Calculated properties

| compound | case | method | remark | shortest Ta–Ta bond length [Å] | longest Ta–Ta bond [Å] | surface–adsorbate Ta–Hf bond length [Å] |
|---|---|---|---|---|---|---|
| clean Ta(110) | surface Ta atom (bonded to 10 Ta, and to Hf of the adsorbate; 0.1 Å below the adsorbate-free surface's top heavy atom) beside the adsorbed product of the step Hf(NMe2)4 → Hf(NMe2)3* + NMe2*, 0.81 nm⁻² coverage | r2SCAN+rVV10 | the product may have lower forms | 2.72 | 3.37 | 2.85 |